We ran r²SCAN on ordered Al$_{0.75}$In$_{0.25}$N (space group P-43m) and found that its calculated density is 4.521 g/cc, its mean nearest-neighbour (NN) spacing is 1.937 Å, its lattice constant a is 4.522 Å, its average distance from Al to its 4 nearest neighbors is 1.913 Å and its average distance from In to its 4 nearest neighbors is 2.112 Å.
When K$_6$B$_2$SbAsP$_2$ (space group P1) is calculated with r²SCAN, the calculated density is 2.255 g/cc, the mean nearest-neighbour (NN) spacing is 2.509 Å, the lattice constant a is 6.610 Å, the length of lattice vector b is 6.715 Å, the lattice parameter c is 9.201 Å and the average P nearest-neighbor distance is 1.756 Å.
When Pb$_2$MnO$_2$Cl$_2$ (space group I4/mmm) is calculated with r2SCAN+rVV10, the calculated density is 7.197 g/cc, the mean nearest-neighbour (NN) spacing is 2.417 Å, the lattice constant a is 4.136 Å, the lattice parameter c is 15.44 Å and the ⟨d⟩ from the Pb site to its 4 NNs is 2.643 Å.
We ran r²SCAN on HfV$_2$MoO$_6$ (space group R3) (remark: doubtful) and found that its calculated density is 7.024 g/cc and its mean nearest-neighbour (NN) spacing is 2.031 Å.
When RbLiCdTe2 (space group I-4m2) is calculated with r²SCAN, the calculated density is 4.663 g/cc, the mean nearest-neighbour (NN) spacing is 3.071 Å, the lattice constant a is 4.605 Å, the lattice parameter c is 15.45 Å and the ⟨d⟩ from the Cd site to its 4 NNs is 2.862 Å.
We ran r²SCAN on TaCo$_2$P$_2$ (space group P-3m1) and found that its calculated density is 9.246 g/cc, its mean nearest-neighbour (NN) spacing is 2.230 Å, its lattice constant a is 3.586 Å, its lattice parameter c is 5.818 Å and its ⟨d⟩ from the Ta site to its 6 NNs is 2.578 Å.
When MgSn3O4 (space group Cmcm) is calculated with PBEsol, the calculated density is 5.504 g/cc, the mean nearest-neighbour (NN) spacing is 2.044 Å, the lattice constant a is 7.121 Å, the length of lattice vector b is 8.680 Å, the lattice parameter c is 8.677 Å and the ⟨d⟩ from the Sn site to its 4 NNs is 2.359 Å.
We ran r²SCAN on GaAl$_2$P$_2$Sb (space group Imm2) and found that its calculated density is 3.684 g/cc, its mean nearest-neighbour (NN) spacing is 2.435 Å, its lattice constant a is 4.032 Å, its length of lattice vector b is 4.033 Å, its lattice parameter c is 17.04 Å and its ⟨d⟩ from the Sb site to its 4 NNs is 2.596 Å.
When NiPt$_2$Te$_6$ (space group R-3) is calculated with PBEsol, the calculated density is 9.544 g/cc, the mean nearest-neighbour (NN) spacing is 2.607 Å, the lattice constant a is 6.884 Å, the lattice parameter c is 15.45 Å, the average distance from Pt to its 6 nearest neighbors is 2.688 Å and the average distance from Ni to its 6 nearest neighbors is 2.585 Å.
When Ru$_2$Cu$_3$ (space group I4/mmm) is calculated with r²SCAN, the calculated density is 10.46 g/cc, the mean nearest-neighbour (NN) spacing is 2.535 Å, the lattice constant a is 2.535 Å, the lattice parameter c is 19.40 Å and the ⟨d⟩ from the Cu site to its 14 NNs is 2.738 Å.
When Ba$_2$FeO$_2$F$_2$ (space group I4/mmm) is calculated with r²SCAN, the calculated density is 5.529 g/cc, the mean nearest-neighbour (NN) spacing is 2.384 Å, the lattice constant a is 4.115 Å, the lattice parameter c is 14.21 Å and the ⟨d⟩ from the Ba site to its 8 NNs is 2.720 Å.
We ran r²SCAN on Zr$_5$VC$_6$ (space group P-3m1) and found that its calculated density is 6.488 g/cc, its mean nearest-neighbour (NN) spacing is 2.302 Å, its lattice constant a is 3.276 Å, its lattice parameter c is 15.95 Å and its ⟨d⟩ from the Zr site to its 6 NNs is 2.335 Å.
We ran r²SCAN on Mg$_3$Hf$_2$ZrNi$_6$ (space group Immm) and found that its calculated density is 8.195 g/cc, its mean nearest-neighbour (NN) spacing is 2.663 Å, its lattice constant a is 4.374 Å, its length of lattice vector b is 6.168 Å, its lattice parameter c is 13.12 Å and its average distance from Zr to its 8 nearest neighbors is 2.691 Å.
We ran r²SCAN on AgSiAs (space group R3m) and found that its calculated density is 5.073 g/cc, its mean nearest-neighbour (NN) spacing is 2.385 Å, its lattice constant a is 3.628 Å, its lattice parameter c is 18.17 Å and its ⟨d⟩ from the As site to its 4 NNs is 2.413 Å.
When CdHg2In3Sb3S3 (space group Cm) is calculated with r²SCAN, the calculated density is 5.920 g/cc, the mean nearest-neighbour (NN) spacing is 2.613 Å, the lattice constant a is 7.731 Å, the length of lattice vector b is 13.43 Å, the lattice parameter c is 7.578 Å and the lattice parameter β (conventional cell) is 109.8 °.
When ordered Al$_{0.25}$Ga$_{0.75}$S (space group C2) is calculated with r²SCAN, the calculated density is 3.587 g/cc, the mean nearest-neighbour (NN) spacing is 2.308 Å, the lattice constant a is 6.452 Å, the length of lattice vector b is 8.681 Å, the lattice parameter c is 6.454 Å and the lattice parameter β (conventional cell) is 111.0 °.